BaSrPt2As2 (barium strontium platinum arsenide) (space group P-3m1, no. 164) (-3% uniaxial strain along [11-20]) was studied in PBEsol, where its mean transverse strain equals 1.161 %.
Mo2SeTe3 (space group P3m1) (+1.6% uniaxial strain along [0001]) was studied in rev-vdW-DF2, where its mean transverse strain equals -0.101 %.
RbGeBrI2 (space group Cm) (+2.4% uniaxial strain along [001]) was studied in PBEsol, where its mean transverse strain equals -0.221 %.
Within PBEsol, SnSi9 (space group I-4m2) (+0.5% uniaxial strain along [001]) is found to have a mean transverse strain of -0.143 %.
Within PBEsol, β-silicon nitride (+2% uniaxial strain along [0001]) is found to have a mean transverse strain of -0.378 %.
Within PBEsol, the Co-Cu compound Co5Cu (space group P-62m, no. 189) (+1.2% uniaxial strain along [1-100]) (remark: doubtful) is found to have a mean transverse strain of -0.350 %.
Within PBE, the Ta-Nb-Ti-Co compound TaNb2TiCo8 (space group P3m1, no. 156) (+0.5% uniaxial strain along [0001]) is found to have a mean transverse strain of -0.139 %.
NiAs-type NiTe (space group P63/mmc) (-3% uniaxial strain along [0001]) was studied in PBEsol, where its mean transverse strain equals 0.900 %.